Computed values

At the DFT-r2SCAN level, an O atom (bonded to 1 In and 2 Zn; 3.74 Å from the defect) at interstitial H (charge +1; as a hydroxyl; nearest metals Zn at 2.4 Å, Zn at 2.5 Å, Zn at 2.5 Å, Zn at 2.6 Å and In at 2.7 Å) in amorphous In-Zn oxide (In:Zn = 1:5) (remark: not checked against measurements; a learned potential made the glass; without the cell's charged background, about 0.2 eV higher per unit of positive charge; with the core hole its sign may differ) shows an initial-state O 1s binding energy relative to the average for oxygen in the defect-free film of -0.38 eV and an initial-state ΔBE(O 1s) vs. the same atom without the defect of 0.07 eV. At the DFT-r2SCAN level, an O atom (bonded to 3 Ga; 2.65 Å from the defect) at an O vacancy (charge 0; the missing O was bonded to 1 In, 2 Ga and 1 Zn; nearest metals Ga at 1.5 Å, Zn at 1.7 Å, Ga at 2.3 Å, In at 2.3 Å and Ga at 3.5 Å) in In-Ga-Zn oxide (amorphous, 1:4:1 metal atomic ratio) (remark: not checked against measurements; a learned potential made the glass; with the core hole its sign may differ) shows an initial-state O 1s binding energy relative to the average for oxygen in the defect-free film of -0.46 eV and an initial-state ΔBE(O 1s) vs. the same atom without the defect of -0.06 eV. At the DFT-r2SCAN level, an O atom (bonded to 1 In, 2 Ga and 1 Zn; 2.93 Å from the defect) at interstitial H (charge +1; as a hydroxyl; nearest metals Ga at 2.4 Å, Zn at 2.5 Å, Ga at 3.2 Å, Ga at 3.3 Å and In at 3.4 Å) in amorphous InGaZnO4 generated with a cooling rate of 270 K/ps (remark: not checked against measurements; a learned potential made the glass; without the cell's charged background, about 0.2 eV higher per unit of positive charge; with the core hole its sign may differ) shows an initial-state O 1s binding energy relative to the average for oxygen in the defect-free film of 0.79 eV and an initial-state ΔBE(O 1s) vs. the same atom without the defect of 0.07 eV. At the DFT-r2SCAN level, an O atom (bonded to 1 In and 2 Ga; 2.22 Å from the defect) at interstitial H (charge -1; as H on metal; nearest metals In at 1.8 Å, In at 2.0 Å, Ga at 2.4 Å, Ga at 3.3 Å and Ga at 3.6 Å) in amorphous In-Ga-O with In:Ga = 2:1 (remark: not checked against measurements; a learned potential made the glass; usually not the lowest form at this charge; without the cell's charged background, about 0.2 eV higher per unit of positive charge; with the core hole its sign may differ) shows an initial-state O 1s binding energy relative to the average for oxygen in the defect-free film of 0.10 eV and an initial-state ΔBE(O 1s) vs. the same atom without the defect of -0.24 eV. At the DFT-r2SCAN level, an O atom (bonded to 1 Ga and 3 Zn; 3.39 Å from the defect) at interstitial H (charge -1; as a hydroxyl; nearest metals Zn at 2.2 Å, Zn at 2.3 Å, Zn at 2.3 Å, Zn at 2.4 Å and Zn at 2.5 Å) in amorphous Ga-Zn-O with Ga:Zn = 1:5 (remark: not checked against measurements; a learned potential made the glass; it may ionize in a larger cell; metals trap two of the electrons, and in HSE06 such forms are almost never as stable as charge +1; without the cell's charged background, about 0.2 eV higher per unit of positive charge; with the core hole its sign may differ) shows an initial-state O 1s binding energy relative to the average for oxygen in the defect-free film of 0.19 eV and an initial-state ΔBE(O 1s) vs. the same atom without the defect of -0.06 eV. According to DFT-r2SCAN, an O atom (bonded to 2 Ga and 1 Zn; 3.74 Å from the defect) at interstitial H (charge -1; as a hydroxyl; nearest metals Ga at 2.2 Å, Zn at 2.5 Å, Ga at 2.5 Å, Ga at 2.7 Å and Ga at 3.1 Å) in amorphous Ga-Zn-O with Ga:Zn = 5:1 (remark: not checked against measurements; a learned potential made the glass; metals trap two of the electrons; includes a lasting rearrangement of the glass; without the cell's charged background, about 0.2 eV higher per unit of positive charge; with the core hole its sign may differ) has an initial-state O 1s binding energy relative to the average for oxygen in the defect-free film of -0.13 eV and an initial-state ΔBE(O 1s) vs. the same atom without the defect of -0.12 eV. At the DFT-r2SCAN level, an O atom (bonded to 2 In and 2 Ga; to 2 In and 1 Ga without the defect; 2.90 Å from the defect) at an O vacancy holding one H (charge -1; as H on metal; the missing O was bonded to 1 In, 1 Ga and 2 Zn; nearest metals Ga at 1.7 Å, Zn at 1.9 Å, Zn at 1.9 Å, In at 2.6 Å and Ga at 3.2 Å) in amorphous In-Ga-Zn oxide (In:Ga:Zn = 4:2:3) (remark: not checked against measurements; a learned potential made the glass; metals trap two of the electrons, and in HSE06 such forms are almost never as stable as charge +1; without the cell's charged background, about 0.2 eV higher per unit of positive charge; with the core hole its sign may differ) shows an initial-state O 1s binding energy relative to the average for oxygen in the defect-free film of -0.32 eV and an initial-state ΔBE(O 1s) vs. the same atom without the defect of -0.03 eV. According to DFT-r2SCAN, an O atom (bonded to 1 In and 2 Ga; 2.31 Å from the defect) at an O vacancy holding two H (charge 0; as two H on metals; the missing O was bonded to 1 In and 2 Ga; nearest metals Ga at 1.6 Å, Ga at 2.1 Å, In at 2.4 Å, Ga at 3.2 Å and Ga at 3.6 Å) in amorphous In-Ga-O with In:Ga = 1:5 (remark: not checked against measurements; a learned potential made the glass; with the core hole its sign may differ) has an initial-state O 1s binding energy relative to the average for oxygen in the defect-free film of -0.31 eV and an initial-state ΔBE(O 1s) vs. the same atom without the defect of 0.08 eV. At the DFT-r2SCAN level, an O atom (bonded to 1 In and 2 Ga; 2.95 Å from the defect) at interstitial H (charge -1; as H on metal; nearest metals Ga at 1.5 Å, Ga at 1.9 Å, Ga at 2.8 Å, In at 3.0 Å and Ga at 3.1 Å) in amorphous In-Ga-O with In:Ga = 1:2 (remark: not checked against measurements; a learned potential made the glass; usually not the lowest form at this charge; without the cell's charged background, about 0.2 eV higher per unit of positive charge; with the core hole its sign may differ) shows an initial-state O 1s binding energy relative to the average for oxygen in the defect-free film of 0.57 eV and an initial-state ΔBE(O 1s) vs. the same atom without the defect of 0.10 eV. At the DFT-r2SCAN level, an O atom (bonded to 3 Ga; 3.49 Å from the defect) at an O vacancy holding two H (charge 0; as two H on metals; the missing O was bonded to 3 Ga; nearest metals Ga at 1.8 Å, Ga at 1.9 Å, Ga at 2.0 Å, Ga at 2.8 Å and Ga at 3.2 Å) in am-Ga2O3 (remark: not checked against measurements; a learned potential made the glass; with the core hole its sign may differ) shows an initial-state O 1s binding energy relative to the average for oxygen in the defect-free film of 0.59 eV and an initial-state ΔBE(O 1s) vs. the same atom without the defect of 0.14 eV. At the DFT-r2SCAN level, an O atom (bonded to 4 In; 2.93 Å from the defect) at an O vacancy (charge 0; the missing O was bonded to 3 In and 1 Zn; nearest metals In at 1.7 Å, In at 2.2 Å, Zn at 2.3 Å, In at 2.7 Å and Zn at 3.4 Å) in amorphous In-Zn-O with In:Zn = 2:1 (remark: not checked against measurements; a learned potential made the glass; it may ionize in a larger cell; with the core hole its sign may differ) shows an initial-state O 1s binding energy relative to the average for oxygen in the defect-free film of -0.15 eV and an initial-state ΔBE(O 1s) vs. the same atom without the defect of -0.03 eV. According to DFT-r2SCAN, an O atom (neighbours Zn at 1.92 Å (which has 3 O), Zn at 2.01 Å (4 O), Zn at 2.05 Å (4 O), Zn at 2.07 Å (6 O); 2.24 Å from the defect) at an O vacancy with one H 3.2 Å away (charge -1; as H on metal; the missing O was bonded to 4 Zn; the metals nearest to the vacant site are Zn at 1.5 Å, Zn at 1.6 Å, Zn at 2.0 Å, Zn at 2.7 Å and Zn at 3.2 Å) in amorphous In-Zn oxide (In:Zn = 1:3) (remark: not checked against measurements; a learned potential made the glass; it may ionize in a larger cell; metals trap two of the electrons, and in HSE06 such forms are almost never as stable as charge +1; without the cell's charged background, about 0.2 eV higher per unit of positive charge; with the core hole its sign may differ) has an initial-state O 1s binding energy relative to the average for oxygen in the defect-free film of -0.50 eV and an initial-state ΔBE(O 1s) vs. the same atom without the defect of -0.60 eV. According to DFT-r2SCAN, an O atom (bonded to 2 Ga and 1 Zn; 2.88 Å from the defect) at an O vacancy holding one H (charge +1; as H on metal; the missing O was bonded to 1 Ga and 3 Zn; nearest metals Ga at 1.9 Å, Zn at 2.1 Å, Zn at 2.7 Å, Ga at 2.8 Å and Zn at 3.1 Å) in amorphous Ga-Zn oxide (Ga:Zn = 1:1) (remark: not checked against measurements; a learned potential made the glass; without the cell's charged background, about 0.2 eV higher per unit of positive charge; with the core hole its sign may differ) has an initial-state O 1s binding energy relative to the average for oxygen in the defect-free film of 0.11 eV and an initial-state ΔBE(O 1s) vs. the same atom without the defect of 0.29 eV. According to DFT-r2SCAN, an O atom (bonded to 4 In; to 3 In without the defect; 3.26 Å from the defect) at an O vacancy (charge +2; the missing O was bonded to 3 In and 1 Zn; nearest metals Zn at 2.1 Å, In at 2.4 Å, In at 2.5 Å, In at 2.6 Å and In at 3.1 Å) in amorphous In-Zn-O with In:Zn = 5:1 (remark: not checked against measurements; a learned potential made the glass; without the cell's charged background, about 0.2 eV higher per unit of positive charge; with the core hole its sign may differ) has an initial-state O 1s binding energy relative to the average for oxygen in the defect-free film of -0.12 eV and an initial-state ΔBE(O 1s) vs. the same atom without the defect of 0.32 eV. At the DFT-r2SCAN level, an O atom (bonded to 3 In; 2.62 Å from the defect) at an O vacancy (charge +2; the missing O was bonded to 2 In and 1 Zn; nearest metals Zn at 2.2 Å, In at 2.3 Å, In at 2.9 Å, Ga at 3.0 Å and In at 3.6 Å) in In-Ga-Zn oxide (amorphous, 10:1:1 metal atomic ratio) (remark: not checked against measurements; a learned potential made the glass; without the cell's charged background, about 0.2 eV higher per unit of positive charge; with the core hole its sign may differ) shows an initial-state O 1s binding energy relative to the average for oxygen in the defect-free film of -0.50 eV and an initial-state ΔBE(O 1s) vs. the same atom without the defect of 0.27 eV. According to DFT-r2SCAN, an O atom (bonded to 2 In and 2 Zn; to 2 In and 3 Zn without the defect; 2.58 Å from the defect) at an O vacancy holding one H (charge -1; as H on metal; the missing O was bonded to 3 In and 1 Zn; nearest metals In at 2.0 Å, In at 2.0 Å, Zn at 2.3 Å, In at 2.5 Å and In at 3.7 Å) in In-Ga-Zn oxide (amorphous, 5:1:3 metal atomic ratio) (remark: not checked against measurements; a learned potential made the glass; it may ionize in a larger cell; metals trap two of the electrons, and in HSE06 such forms are almost never as stable as charge +1; without the cell's charged background, about 0.2 eV higher per unit of positive charge; with the core hole its sign may differ) has an initial-state O 1s binding energy relative to the average for oxygen in the defect-free film of -0.68 eV and an initial-state ΔBE(O 1s) vs. the same atom without the defect of -0.46 eV. According to DFT-r2SCAN, an O atom (bonded to 2 In, 1 Ga and 1 Zn; 3.85 Å from the defect) at an O vacancy (charge +2; the missing O was bonded to 2 Ga and 1 Zn; nearest metals Ga at 1.4 Å, Zn at 2.2 Å, Ga at 2.5 Å, Zn at 2.7 Å and Zn at 2.8 Å) in In-Ga-Zn oxide (amorphous, 2:1:3 metal atomic ratio) (remark: not checked against measurements; a learned potential made the glass; includes a lasting rearrangement of the glass; without the cell's charged background, about 0.2 eV higher per unit of positive charge; with the core hole its sign may differ) has an initial-state O 1s binding energy relative to the average for oxygen in the defect-free film of 0.27 eV and an initial-state ΔBE(O 1s) vs. the same atom without the defect of 0.25 eV. According to DFT-r2SCAN, an O atom (bonded to 2 In and 2 Ga; 3.89 Å from the defect) at interstitial H (charge +1; as a hydroxyl; nearest metals Zn at 2.3 Å, In at 2.4 Å, Ga at 2.6 Å, In at 2.6 Å and Ga at 2.8 Å) in In-Ga-Zn oxide (amorphous, 1:2:1 metal atomic ratio) (remark: not checked against measurements; a learned potential made the glass; without the cell's charged background, about 0.2 eV higher per unit of positive charge; with the core hole its sign may differ) has an initial-state O 1s binding energy relative to the average for oxygen in the defect-free film of 0.07 eV and an initial-state ΔBE(O 1s) vs. the same atom without the defect of -0.09 eV. According to DFT-r2SCAN, an O atom (bonded to 2 Ga and 2 Zn; 3.01 Å from the defect) at an O vacancy (charge 0; the missing O was bonded to 2 Ga and 1 Zn; nearest metals Ga at 1.5 Å, Ga at 1.6 Å, Zn at 1.6 Å, Zn at 3.7 Å and Ga at 3.8 Å) in amorphous Ga-Zn oxide (Ga:Zn = 2:1) (remark: not checked against measurements; a learned potential made the glass; with the core hole its sign may differ) has an initial-state O 1s binding energy relative to the average for oxygen in the defect-free film of 0.36 eV and an initial-state ΔBE(O 1s) vs. the same atom without the defect of 0.03 eV. According to DFT-r2SCAN, an O atom (bonded to 2 Ga and 1 Zn; 3.32 Å from the defect) at an O vacancy (charge 0; the missing O was bonded to 2 Ga and 1 Zn; nearest metals Ga at 1.5 Å, Ga at 1.7 Å, Zn at 2.0 Å, Zn at 3.5 Å and Ga at 3.6 Å) in In-Ga-Zn oxide (amorphous, 1:1:2 metal atomic ratio) (remark: not checked against measurements; a learned potential made the glass; with the core hole its sign may differ) has an initial-state O 1s binding energy relative to the average for oxygen in the defect-free film of 0.33 eV and an initial-state ΔBE(O 1s) vs. the same atom without the defect of 0.00 eV. According to DFT-r2SCAN, an O atom (bonded to 2 In and 2 Ga; to 2 In and 1 Ga without the defect; 3.42 Å from the defect) at an O vacancy holding two H (charge 0; as two H on metals; the missing O was bonded to 3 Ga; nearest metals Ga at 1.6 Å, Ga at 2.1 Å, Ga at 2.4 Å, In at 3.3 Å and Ga at 3.4 Å) in amorphous In-Ga-O with In:Ga = 1:1 (remark: not checked against measurements; a learned potential made the glass; includes a lasting rearrangement of the glass; with the core hole its sign may differ) has an initial-state O 1s binding energy relative to the average for oxygen in the defect-free film of -0.14 eV and an initial-state ΔBE(O 1s) vs. the same atom without the defect of 0.17 eV. At the DFT-r2SCAN level, an O atom (bonded to 3 In; to 4 In without the defect; 1.72 Å from the defect) at an O vacancy holding two H (charge +2; as one H on metal and a hydroxyl; the missing O was bonded to 4 In; nearest metals In at 2.0 Å, In at 2.3 Å, In at 2.4 Å, In at 2.9 Å and In at 4.0 Å) in am-In2O3 (remark: not checked against measurements; a learned potential made the glass; without the cell's charged background, about 0.2 eV higher per unit of positive charge; with the core hole its sign may differ) shows an initial-state O 1s binding energy relative to the average for oxygen in the defect-free film of 0.09 eV and an initial-state ΔBE(O 1s) vs. the same atom without the defect of 0.42 eV. At the DFT-r2SCAN level, an O atom (neighbours Ga at 1.82 Å (which has 4 O), Zn at 1.91 Å (4 O), In at 2.17 Å (5 O); 2.77 Å from the defect) at interstitial H (charge -1; as H on metal; nearest metals In at 1.8 Å, Zn at 1.9 Å, Zn at 2.5 Å, Zn at 3.0 Å and Zn at 3.0 Å) in amorphous In-Ga-Zn oxide (In:Ga:Zn = 1:3:6) (remark: not checked against measurements; a learned potential made the glass; usually not the lowest form at this charge; without the cell's charged background, about 0.2 eV higher per unit of positive charge; with the core hole its sign may differ) shows an initial-state O 1s binding energy relative to the average for oxygen in the defect-free film of -0.43 eV and an initial-state ΔBE(O 1s) vs. the same atom without the defect of -0.38 eV. According to DFT-r2SCAN, an O atom (bonded to 2 In and 2 Zn; 3.39 Å from the defect) at an O vacancy holding one H (charge -1; as H on metal; the missing O was bonded to 4 Zn; nearest metals Zn at 1.7 Å, Zn at 1.7 Å, Zn at 1.9 Å, Zn at 2.3 Å and Zn at 3.2 Å) in amorphous In-Zn-O with In:Zn = 1:2 (remark: not checked against measurements; a learned potential made the glass; it may ionize in a larger cell; metals trap two of the electrons, and in HSE06 such forms are almost never as stable as charge +1; without the cell's charged background, about 0.2 eV higher per unit of positive charge; with the core hole its sign may differ) has an initial-state O 1s binding energy relative to the average for oxygen in the defect-free film of -0.01 eV and an initial-state ΔBE(O 1s) vs. the same atom without the defect of -0.01 eV. At the DFT-r2SCAN level, an O atom (bonded to 3 In and 1 Ga; to 4 In without the defect; 3.63 Å from the defect) at interstitial H (charge -1; as a hydroxyl; nearest metals Ga at 2.4 Å, In at 2.4 Å, In at 2.5 Å, In at 2.7 Å and In at 3.5 Å) in amorphous In-Ga-O with In:Ga = 3:1 (remark: not checked against measurements; a learned potential made the glass; metals trap two of the electrons, and in HSE06 such forms are almost never as stable as charge +1; includes a lasting rearrangement of the glass; without the cell's charged background, about 0.2 eV higher per unit of positive charge; with the core hole its sign may differ) shows an initial-state O 1s binding energy relative to the average for oxygen in the defect-free film of 0.19 eV and an initial-state ΔBE(O 1s) vs. the same atom without the defect of -0.27 eV. According to DFT-r2SCAN, an O atom (bonded to 3 In; 3.67 Å from the defect) at interstitial H (charge -1; as a hydroxyl; nearest metals In at 2.6 Å, In at 2.7 Å, In at 2.7 Å, In at 2.7 Å and In at 2.7 Å) in In-Ga-Zn oxide (amorphous, 4:1:1 metal atomic ratio) (remark: not checked against measurements; a learned potential made the glass; the structure isn't a minimum in HSE06; it may ionize in a larger cell; metals trap two of the electrons, and in HSE06 such forms are almost never as stable as charge +1; without the cell's charged background, about 0.2 eV higher per unit of positive charge; with the core hole its sign may differ) has an initial-state O 1s binding energy relative to the average for oxygen in the defect-free film of -0.18 eV and an initial-state ΔBE(O 1s) vs. the same atom without the defect of 0.17 eV. At the DFT-r2SCAN level, an O atom (bonded to 2 In, 1 Ga and 1 Zn; 3.34 Å from the defect) at an O vacancy (charge +2; the missing O was bonded to 1 In, 2 Ga and 1 Zn; nearest metals In at 2.0 Å, Ga at 2.0 Å, Zn at 2.2 Å, Ga at 2.4 Å and Ga at 3.4 Å) in In-Ga-Zn oxide (amorphous, 2:3:1 metal atomic ratio) (remark: not checked against measurements; a learned potential made the glass; includes a lasting rearrangement of the glass; without the cell's charged background, about 0.2 eV higher per unit of positive charge; with the core hole its sign may differ) shows an initial-state O 1s binding energy relative to the average for oxygen in the defect-free film of -0.54 eV and an initial-state ΔBE(O 1s) vs. the same atom without the defect of -0.38 eV. At the DFT-r2SCAN level, an O atom (bonded to 3 In and 1 Zn; 2.87 Å from the defect) at interstitial H (charge -1; as a hydroxyl; nearest metals Zn at 2.5 Å, In at 2.8 Å, In at 3.0 Å, In at 3.1 Å and Zn at 3.2 Å) in In-Ga-Zn oxide (amorphous, 2:1:2 metal atomic ratio) (remark: not checked against measurements; a learned potential made the glass; metals trap two of the electrons, and in HSE06 such forms are almost never as stable as charge +1; without the cell's charged background, about 0.2 eV higher per unit of positive charge; with the core hole its sign may differ) shows an initial-state O 1s binding energy relative to the average for oxygen in the defect-free film of 0.20 eV and an initial-state ΔBE(O 1s) vs. the same atom without the defect of -0.23 eV. According to DFT-r2SCAN, an O atom (bonded to 1 Ga and 2 Zn; 2.61 Å from the defect) at interstitial H (charge -1; as a hydroxyl; nearest metals Zn at 2.4 Å, Zn at 2.4 Å, Ga at 2.5 Å, Zn at 2.9 Å and Zn at 3.1 Å) in amorphous Ga-Zn-O with Ga:Zn = 1:2 (remark: not checked against measurements; a learned potential made the glass; metals trap two of the electrons, and in HSE06 such forms are almost never as stable as charge +1; includes a lasting rearrangement of the glass; without the cell's charged background, about 0.2 eV higher per unit of positive charge; with the core hole its sign may differ) has an initial-state O 1s binding energy relative to the average for oxygen in the defect-free film of -0.38 eV and an initial-state ΔBE(O 1s) vs. the same atom without the defect of 0.04 eV.